Computed values

ordered MgTe0.2Se0.8 (Immm, No. 71) was studied in B3PW91, where its theoretical band gap equals 2.1 eV. Within MACE-MPA-0+D3(BJ) (machine-learned potential), Ga2Al2BAs5 (Cm, No. 8) (Cm order with 53% unlike pairs) is found to have a total energy with respect to the Cm configuration with 58% unlike-atom pairs of -0.028 meV atom⁻¹. Hf5Sb4 (P6_3/mcm, No. 193) was studied in r2SCAN+SOC, where its atomic volume equals 22 Å3/atom. Ag2CdSTe (P3m1, No. 156) (on the lattice of Na2CdSTe) was studied in DFT-LDA, where its DOS within ~0.2 eV of EF equals 0.077 states/eV per atom. Within LDA+SOC, LaRu12B6 (R-3m, No. 166) is found to have an atomic volume of 12 Å3/atom. Within DFT (PBEsol), Fe2InSi (P4/mmm, No. 123) (spins ferromagnetic) is found to have a magnetic moment of 0.3 Bohr magnetons per atom. VTa2Se4 (C2/m, No. 12) was studied in BEEF-vdW (remark: doubtful: it includes the strain energy of another functional's geometry), where its E_f equals -0.7 eV atom⁻¹. Within HSE06+D3(BJ), SnH3BCl5NSi (P2_1/m, No. 11) is found to have a theoretical direct gap Eg,dir of 6.369 eV and a hole effective mass (harmonic mean over directions) of 3.035 m_0.